Computed values

We ran PET-OMat-S (machine-learned potential) on Co2B (space group I4/mcm) (+1.5% biaxial strain in the (001) plane) and found that its energy relative to the unstrained cell is 5.125 meV/atom and its mean in-plane stress, positive in tension is 6.199 GPa. When SnSi2Ge3 (space group P3m1) (-1.5% uniaxial strain along [1-100], other dimensions held) is calculated with GFN1-xTB (tight binding), the energy relative to the unstrained cell is 1.984 meV/atom and the uniaxial stress, positive in tension is -1.612 GPa. When an isolated sheet of NbMoS4 (+0.75% uniaxial strain in its plane, at right angles to a shortest lattice vector) is calculated with PET-MAD-S 1.6 (machine-learned potential), the energy relative to the unstrained cell is 0.473 meV/atom and the uniaxial stress, positive in tension is 0.652 N/m. When In3AlP3As (space group Aem2) (+1% uniaxial strain along [010], other dimensions held) is calculated with SevenNet-0 (machine-learned potential), the energy relative to the unstrained cell is 0.757 meV/atom and the uniaxial stress, positive in tension is 0.934 GPa. When HfSnO4 (space group Cmmm) (+1% biaxial strain in the (001) plane, other dimensions held) is calculated with PET-OMat-S (machine-learned potential), the energy relative to the unstrained cell is 2.995 meV/atom and the mean in-plane stress, positive in tension is 3.687 GPa. When Cd5SeTe4 (space group R3m) (-0.8% biaxial strain in the (0001) plane) is calculated with MACE-MPA-0 (machine-learned potential), the energy relative to the unstrained cell is 0.918 meV/atom and the mean in-plane stress, positive in tension is -0.524 GPa. We ran PBEsol on InGaN2 (space group P-4m2) (+5.4% shear strain between [110] and [001]) and found that its energy relative to the unstrained cell is 12.73 meV/atom and its shear stress is 5.672 GPa. When cubic LaAlO3 (space group Pm-3m) (-3% uniaxial strain along [110]) is calculated with r2SCAN+D3(BJ), the energy relative to the unstrained cell is 12.13 meV/atom and the uniaxial stress, positive in tension is -12.28 GPa.